Calculated properties

Formula & System & Theory & Remark & Arrhenius activation energy E$_a$ with the adsorbed state as initial state, T = 250 °C [eV] & lg(A/s⁻¹) for the forward reaction of the adsorbed reactant, T = 250 °C & log k (base 10, k in s⁻¹) for the surface reaction from the adsorbed state at 250 °C & Base-10 logarithm of the reverse rate coefficient in s⁻¹ at 250 °C & Arrhenius activation energy for product desorption into the gas phase at 250 °C [eV] & log10 of the pre-exponential factor for product desorption in s⁻¹ at 250 °C \\
\hline
amorphous SiO$_2$ with 4.1 OH/nm² & reaction CHO2* + H2O → HCOOH + OH* at a full inhibitor layer of HCOOH (bound by HCOOH + OH* → CHO2* + H2O; 4.1 per nm²), 1.45 nm² supercell, gas pressure 10 Pa & transition-state theory on r²SCAN+rVV10 & this method missed its lab check on layers' densities and losses; one patch of a glass that a learned potential made; the reference surface relaxed to a lower form; the slab has a lower form & 0.21 & 10.4 & 8.3 & 6.4 & 0.44 & 16.2 \\